[transition-state theory on r2SCAN+rVV10] a-Si₃N₄ surface model with 4.3 NH₂ sites and 4.3 NH sites per nm², etch step (*N)3Si(NH2) + H2O(g) → (*N)2Si(NH2)(OH) + *NH (H2O breaking the Si-N back bond), reaction site: Si, initial bonds to N: 1.73, 1.73, 1.79 and 1.79 Å, bond broken: 1.79 Å, cell area: 1.16 nm² (remark: this method missed its lab check on barriers; its edge-sharing tetrahedra may be unusually reactive; one patch of a glass that a learned potential made; one site of one small amorphous model; the surface is metastable, as it has a lower form): common logarithm of the rate in s⁻¹ per empty site for crossing the barrier from the gas at 1 Torr and 250 °C = -0.3, common logarithm of the rate in s⁻¹ per empty site for crossing the barrier from the gas at 1 Torr and 600 °C = 0.3, log10 of the rate constant in s⁻¹ for reaction from the adsorbed state at 25 °C = -1.7, log10 of the rate constant in s⁻¹ for reaction from the adsorbed state at 250 °C = 4.2, log10 of the rate constant in s⁻¹ for reaction from the adsorbed state at 600 °C = 7.3
[transition-state theory on HSE06-D3(BJ)//r2SCAN+rVV10 with a ωB97M-V cluster correction] amorphous SiO₂ surface with a coverage of 4.1 OH/nm², etch step (*O)2Si(OH)2 + H3PO4(g) → (*O)Si(OH)2(OPO(OH)2) + *OH (H3PO4 breaking the Si-O back bond; once the site has reacted with 1 H2O), reaction site: Si, initial bonds to O: 1.61, 1.63, 1.63 and 1.63 Å, bond broken: 1.63 Å, cell area: 1.45 nm² (remark: r2SCAN+rVV10 missed its lab check on barriers; a higher saddle may lie on the way; one patch of a glass that a learned potential made; one site of one small amorphous model; the surface is metastable, as it has a lower form): common logarithm of the rate in s⁻¹ per empty site for crossing the barrier from the gas at 1 Torr and 250 °C = 1.1, common logarithm of the rate in s⁻¹ per empty site for crossing the barrier from the gas at 1 Torr and 600 °C = 0.3, log10 of the rate constant in s⁻¹ for reaction from the adsorbed state at 25 °C = -7.0, log10 of the rate constant in s⁻¹ for reaction from the adsorbed state at 250 °C = 1.3, log10 of the rate constant in s⁻¹ for reaction from the adsorbed state at 600 °C = 5.7
[transition-state theory on r2SCAN+rVV10] (2×1)-reconstructed Si(100) carrying one F on every dimer atom, etch step F2(g) → F (on a further Si) + F (on its neighbour Si and the site's own Ge), with the surface's Si-Ge (the named bond) parted (the first reaction of F2 near the Ge-Si back bond of (*Si)2(*SiF)GeF; Ge in place of the reacting Si atom), 1.18 nm² slab cell (remark: this method missed its lab check on barriers; another bond may react more easily): log10 of the pseudo-first-order rate constant in s⁻¹ per free site, from the gas at 1 Torr and 250 °C = 4.3, log10 of the pseudo-first-order rate constant in s⁻¹ per free site, from the gas at 1 Torr and 600 °C = 4.0, log10 of the rate constant (s⁻¹) from the adsorbed state at 25 °C = 11.6, log10 of the rate constant (s⁻¹) from the adsorbed state at 250 °C = 12.1
[transition-state theory on HSE06-D3(BJ)//r2SCAN+rVV10 with a ωB97M-V cluster correction] Si₀.₅Ge₀.₅(100) with each Si–Ge dimer capped by OH at Si and H at Ge, alternating sides along the row, etch step (*Ge)(*GeH)(*Si)Si(OH) + HBr(g) → (*Ge)(*GeH)SiBr(OH) + *SiH (HBr breaking the Si-Si back bond), reacting Si initially bonded to O (1.66 Å), Si (2.36 Å), Ge (2.40 Å) and Ge (2.47 Å), breaking the 2.36 Å bond, cell area 1.22 nm² (remark: r2SCAN+rVV10 missed its lab check on barriers; a lower path may exist; one random arrangement of the alloy; other bonds change too): common logarithm of the rate in s⁻¹ per empty site for crossing the barrier from the gas at 1 Torr and 25 °C = -12.9, common logarithm of the rate in s⁻¹ per empty site for crossing the barrier from the gas at 1 Torr and 250 °C = -6.3, common logarithm of the rate in s⁻¹ per empty site for crossing the barrier from the gas at 1 Torr and 600 °C = -2.7, log10 of the rate constant in s⁻¹ for reaction from the adsorbed state at 25 °C = -9.5, log10 of the rate constant in s⁻¹ for reaction from the adsorbed state at 250 °C = 0.1, log10 of the rate constant in s⁻¹ for reaction from the adsorbed state at 600 °C = 5.3
[transition-state theory on RPBE//r2SCAN+rVV10] H/Ge(100)-(2×1) with H-Ge-Ge-H dimers, etch step (*Ge)2GeF2 + HF(g) → (*Ge)GeF3 + *GeH (HF breaking the Ge-Ge back bond; once the site has reacted with 1 HF), A_cell = 1.28 nm² (remark: r2SCAN+rVV10 missed its lab check on barriers): common logarithm of the rate in s⁻¹ per empty site for crossing the barrier from the gas at 1 Torr and 25 °C = -23.7, common logarithm of the rate in s⁻¹ per empty site for crossing the barrier from the gas at 1 Torr and 250 °C = -12.2, common logarithm of the rate in s⁻¹ per empty site for crossing the barrier from the gas at 1 Torr and 600 °C = -5.9
[transition-state theory on ωB97M-V//r2SCAN+rVV10 with a CCSD(T) cluster correction] H-covered 4H-SiC(000-1), reaction H(g) + H* → H2(g) (abstraction by a radical) at a surface C atom, 0.98 nm² cell (remark: r2SCAN+rVV10 missed its lab check on barriers): lg(r/s⁻¹) per free surface site, gas → TS, 1 Torr, 1100 °C = 4.7, lg(r/s⁻¹) per free surface site, gas → TS, 1 Torr, 1350 °C = 4.9, lg(r/s⁻¹) per free surface site, gas → TS, 1 Torr, 1600 °C = 5.0